First-principles data

Calculations on the argon–hafnium neutral-atom pair in isolation (lowest state found, E(AB) − E(A) − E(B)) with scalar-relativistic ωB97M-V (remark: not checked against measurements; lacks spin-orbit coupling, which matters here) yield an interaction potential at an internuclear distance of 1.6 Å of 14.66 eV, an interaction potential at an internuclear distance of 1.8 Å of 7.028 eV, an interaction potential at an internuclear distance of 2 Å of 3.418 eV, an interaction potential at an internuclear distance of 2.2 Å of 1.721 eV, an interaction potential at an internuclear distance of 2.4 Å of 0.895 eV and an interaction potential at an internuclear distance of 2.6 Å of 0.505 eV. Calculations on a neutral He atom interacting with a second neutral He atom in vacuum (lowest state found, E(AB) − E(A) − E(B)) with scalar-relativistic LDA (remark: the same calculation in r2SCAN missed its lab check on noble gases' repulsion below 80 eV) yield an interaction potential at an internuclear distance of 1.2 Å of 1.573 eV, an interaction potential at an internuclear distance of 1.3 Å of 1.007 eV, an interaction potential at an internuclear distance of 1.4 Å of 0.633 eV, an interaction potential at an internuclear distance of 1.5 Å of 0.390 eV, an interaction potential at an internuclear distance of 1.6 Å of 0.233 eV and an interaction potential at an internuclear distance of 1.8 Å of 0.071 eV. Calculations on the beryllium–silicon neutral-atom pair in isolation (lowest state found, E(AB) − E(A) − E(B)) with scalar-relativistic Hartree-Fock (remark: not checked against measurements) yield an interaction potential at an internuclear distance of 1.2 Å of 12.34 eV, an interaction potential at an internuclear distance of 1.3 Å of 8.508 eV, an interaction potential at an internuclear distance of 1.4 Å of 5.735 eV, an interaction potential at an internuclear distance of 1.5 Å of 3.396 eV, an interaction potential at an internuclear distance of 1.6 Å of 1.765 eV and an interaction potential at an internuclear distance of 1.8 Å of -0.042 eV. Calculations on the beryllium–iodine neutral-atom pair in isolation (lowest state found, E(AB) − E(A) − E(B)) with scalar-relativistic LDA (remark: not checked against measurements) yield an interaction potential at an internuclear distance of 0.45 Å of 646.7 eV, an interaction potential at an internuclear distance of 0.5 Å of 490.7 eV, an interaction potential at an internuclear distance of 0.6 Å of 289.5 eV, an interaction potential at an internuclear distance of 0.7 Å of 176.0 eV, an interaction potential at an internuclear distance of 0.8 Å of 111.3 eV and an interaction potential at an internuclear distance of 0.9 Å of 73.16 eV. With scalar-relativistic LDA, we obtain for an isolated pair of neutral P and Cd atoms (lowest electronic state found, relative to the separate atoms) (remark: not checked against measurements) an interaction potential at an internuclear distance of 0.25 Å of 7732.8 eV, an interaction potential at an internuclear distance of 0.3 Å of 5137.8 eV, an interaction potential at an internuclear distance of 0.35 Å of 3569.6 eV, an interaction potential at an internuclear distance of 0.4 Å of 2504.3 eV, an interaction potential at an internuclear distance of 0.45 Å of 1796.9 eV and an interaction potential at an internuclear distance of 0.5 Å of 1323.3 eV. Calculations on the antimony–lead neutral-atom pair in isolation (lowest state found, E(AB) − E(A) − E(B)) with scalar-relativistic MP2 (remark: not checked against measurements; lacks spin-orbit coupling, which matters here) yield an interaction potential at an internuclear distance of 1.2 Å of 150.1 eV, an interaction potential at an internuclear distance of 1.3 Å of 96.99 eV, an interaction potential at an internuclear distance of 1.4 Å of 63.03 eV, an interaction potential at an internuclear distance of 1.5 Å of 40.97 eV, an interaction potential at an internuclear distance of 1.6 Å of 26.42 eV and an interaction potential at an internuclear distance of 1.8 Å of 10.13 eV. With scalar-relativistic ωB97M-V, we obtain for a neutral Ni atom interacting with a second neutral Ni atom in vacuum (lowest state found, E(AB) − E(A) − E(B)) (remark: not checked against measurements) an interaction potential at an internuclear distance of 0.25 Å of 8302.1 eV, an interaction potential at an internuclear distance of 0.3 Å of 5370.1 eV, an interaction potential at an internuclear distance of 0.35 Å of 3669.2 eV, an interaction potential at an internuclear distance of 0.4 Å of 2524.9 eV, an interaction potential at an internuclear distance of 0.45 Å of 1722.6 eV and an interaction potential at an internuclear distance of 0.5 Å of 1200.8 eV. With scalar-relativistic CCSD(T), we obtain for the carbon–copper neutral-atom pair in isolation (lowest state found, E(AB) − E(A) − E(B)) (remark: not checked against measurements) an interaction potential at an internuclear distance of 1.5 Å of -1.122 eV. Calculations on the fluorine–argon neutral-atom pair in isolation (lowest state found, E(AB) − E(A) − E(B)) with scalar-relativistic MP2 (remark: not checked against measurements) yield an interaction potential at an internuclear distance of 1.4 Å of 6.086 eV, an interaction potential at an internuclear distance of 1.5 Å of 4.112 eV, an interaction potential at an internuclear distance of 1.6 Å of 2.774 eV, an interaction potential at an internuclear distance of 1.8 Å of 1.320 eV, an interaction potential at an internuclear distance of 2 Å of 0.624 eV and an interaction potential at an internuclear distance of 2.2 Å of 0.273 eV. Calculations on an isolated pair of neutral As and Tc atoms (lowest electronic state found, relative to the separate atoms) with scalar-relativistic PBE0 (remark: not checked against measurements) yield an interaction potential at an internuclear distance of 2.2 Å of -2.668 eV. With scalar-relativistic ωB97M-V, we obtain for the sulfur–gallium neutral-atom pair in isolation (lowest state found, E(AB) − E(A) − E(B)) (remark: not checked against measurements) an interaction potential at an internuclear distance of 0.5 Å of 972.3 eV, an interaction potential at an internuclear distance of 0.6 Å of 540.4 eV, an interaction potential at an internuclear distance of 0.7 Å of 302.4 eV, an interaction potential at an internuclear distance of 0.8 Å of 178.5 eV, an interaction potential at an internuclear distance of 0.9 Å of 110.9 eV and an interaction potential at an internuclear distance of 1 Å of 71.09 eV. With scalar-relativistic Hartree-Fock, we obtain for the neon–iridium neutral-atom pair in isolation (lowest state found, E(AB) − E(A) − E(B)) (remark: not checked against measurements; lacks spin-orbit coupling, which matters here) an interaction potential at an internuclear distance of 0.9 Å of 135.5 eV, an interaction potential at an internuclear distance of 1 Å of 86.71 eV, an interaction potential at an internuclear distance of 1.1 Å of 55.48 eV, an interaction potential at an internuclear distance of 1.2 Å of 35.42 eV, an interaction potential at an internuclear distance of 1.3 Å of 22.83 eV and an interaction potential at an internuclear distance of 1.4 Å of 15.03 eV.